DFT results

At the r2SCAN+rVV10 with HSE06 band edges level, Si on Ga's site in YGaS3 [Ama2] (remark: further charges may be stable) shows an unpaired-spin count for q = +1 of 0.00 and an unpaired-spin count for q = 0 of 1.
According to r2SCAN, the silicon–vacancy pair moving on the tin sublattice in SnO2 [P42/mnm] (rutile, charge state -4) has a barrier to migration in the [0 0 1] direction of 2.14 eV, a highest transition-state energy among solute hops of 2.13 eV and an activation barrier for 3D migration (upper bound) of 2.54 eV.
According to r2SCAN, migration of the cobalt interstitial in Y3Al5O12 (garnet, charge state 0, unpaired electrons: 1) (remark: this method missed its lab check) has a 3D migration barrier of 0.33 eV.
According to r2SCAN, the (111) E-phase Mg3Cr2Al18 surface (outermost layer Mg, subsurface 3 Al) has an E_vac − EF of 4.15 eV.
At the r2SCAN level, O on N's site next to a vacancy of N in BN [F-43m] (remark: O_N–v_N can rearrange into a lower defect; v_N can rearrange into a lower defect) shows a binding energy Eb (positive if bound) for O_N^+ + V_N^+ → (O_N–V_N)^2+ of -0.72 eV and a binding energy Eb (positive if bound) for O_N^+ + V_N^- → (O_N–V_N)^0 of 2.49 eV.
According to HSE06, the (10-10) surface of Mg3BN3 [P63/mmc] (ending in Mg2N over Mg2B2N4, from the bulk band edges) has an electron affinity χ of 1.99 eV.
At the r2SCAN+rVV10 with HSE06 band edges level, the N_O defect in C16H16O5S [P-1] (2i position, fractional coordinates 0.38, 0.75, 0.55) shows a (0/-) acceptor level above the valence band of 2.82 eV and a (0/-) acceptor level below the conduction band of 0.99 eV.
According to r2SCAN, the (31-3) PtIn surface [C2/m] (outermost layer In, subsurface In and Pt5In) has an outward relaxation of surface In atoms relative to the slab center of 0.04 angstrom.